{"formula": "α-cristobalite SiO2(101) surface with 4.9 single silanol groups per nm²", "case": "band of the bend of OH bonded to Si (the higher in wavenumber of 2 such; one mode per cell) at the reacting site before the step O-Hf(C5H5)2Cl* + H2O → O-Hf(C5H5)2(OH)* + HCl (earlier: HfCp2Cl2 binds at O-H and loses Cl as HCl), slab model with a cell area of 1.6 nm²", "xc": "rev-vdW-DF2", "remark": "not checked against measurements", "infrared intensity (per cell, field normal to the surface) [km/mol]": 35}